Computed values

- O vacancy near the SiO₂ interface on the polar faces of 4H-SiC (model 3), 4.4 Å from the C-face 4H-SiC (0001̄) interface (interface 2) into the amorphous SiO₂, bonded to 2 Si: TASK (remark: one site in one model; the same calculation in HSE06 missed its lab check) U_eff (q = +1) -1.93 eV